When an O atom (in Cl2MoO2; bonded to Mo) of reacted MoO2Cl2 (turned into Cl2FMoO2 (with F from the slab, on F and Sn)) on fluorinated rutile SnO2(110), with 4.7 terminal F and 4.7 bridging F per nm² (coverage 0.78 per nm²) is calculated with r2SCAN+rVV10 (remark: other products may be lower), the r(O-Mo) is 1.65 Å and the height h above the top non-H atom of the adsorbate-free slab is 2.7 Å.